DFT results

MACE-MPA-0 (machine-learned potential) predicts that cubic InHf3N (Pm-3m) (lattice parameters set to Ti3InN values) has a frequency of the lowest Γ-point optical mode (negative values denote imaginary frequencies) of 134.6 1/cm.
PET-OMat-S (machine-learned potential) predicts that monoclinic SnGa3CN3 (Pm) has a frequency of the lowest Γ-point optical mode (negative values denote imaginary frequencies) of 114.0 1/cm.
SevenNet-l3i5 (machine-learned potential) predicts that orthorhombic GaInCu2Se2O2 (Fmm2) has a frequency of the lowest Γ-point optical mode (negative values denote imaginary frequencies) of -46.16 1/cm.
PBEsol predicts that orthorhombic Cu2NiSc3 (Cmmm) (under an applied pressure of 2 GPa) has a frequency of the lowest Γ-point optical mode (negative values denote imaginary frequencies) of 47.19 1/cm.
MACE-MPA-0 (machine-learned potential) predicts that rhombohedral Al3B2NAs4 (R3m) (lattice parameters set to Ga3B2NAs4 values) has a frequency of the lowest Γ-point optical mode (negative values denote imaginary frequencies) of 48.01 1/cm.
PBEsol gives orthorhombic Ga3Ti2N5 (Imm2) (lattice parameters set to Sc2Ga3N5 values) a frequency of the lowest Γ-point optical mode (negative values denote imaginary frequencies) of 111.5 1/cm.
optPBE-vdW gives rock-salt SnSe (Fm-3m) (-3% uniaxial strain along [111]) a frequency of the lowest Γ-point optical mode (negative values denote imaginary frequencies) of -42.31 1/cm.
PBEsol predicts that cubic AuNb3N (Pm-3m) has a frequency of the lowest Γ-point optical mode (negative values denote imaginary frequencies) of 114.1 1/cm.
MACE-MPA-0+D3(BJ) (machine-learned potential) gives monoclinic SnZnGa2N4 (Pm) a frequency of the lowest Γ-point optical mode (negative values denote imaginary frequencies) of 99.90 1/cm.
HSE12 predicts that tetragonal PtMgSrGe2 (I-4m2) ((001) in-plane biaxial strain of +1.5%) has a frequency of the lowest Γ-point optical mode (negative values denote imaginary frequencies) of 68.30 1/cm.
PBEsol predicts that rhombohedral Ge6SiC (R3m) (-0.5% [0001] uniaxial strain) has a frequency of the lowest Γ-point optical mode (negative values denote imaginary frequencies) of 52.74 1/cm.
PBEsol gives tetragonal VGeP (I4mm) a frequency of the lowest Γ-point optical mode (negative values denote imaginary frequencies) of 187.6 1/cm.
r2SCAN gives KNa2P (Pmmn) (+0.75% biaxial strain in the (001) plane) a frequency of the lowest Γ-point optical mode (negative values denote imaginary frequencies) of 52.38 1/cm.
MACE-MPA-0+D3(BJ) (machine-learned potential) predicts that LuHfTaO6 (P42nm) has a frequency of the lowest Γ-point optical mode (negative values denote imaginary frequencies) of 68.23 1/cm.
HSEsol predicts that orthorhombic Al4NAs3 (Amm2) has a frequency of the lowest Γ-point optical mode (negative values denote imaginary frequencies) of 67.94 1/cm.
r2SCAN gives Zn6STe5 (C222) a frequency of the lowest Γ-point optical mode (negative values denote imaginary frequencies) of 54.17 1/cm, a directionally averaged lattice thermal conductivity κL at 300 K of 9.354 W m-1 K-1 and an average lattice thermal conductivity of the isotopically pure crystal at 300 K of 9.678 W m-1 K-1.